With DFT-PBEsol, we obtain for the Va_O (q = 0) defect in Rb3PtO4 (I4/mmm) (32-atom cell, from the pure elements) a defect formation energy of 0.8 eV. With DFT-HSE06, we obtain for a neutral As vacancy (site 3 of 3) in Al6As5Sb (R3) (48-atom cell, from the pure elements) (remark: doubtful: it includes the strain energy of another functional's geometry) a defect formation energy of 4.4 eV.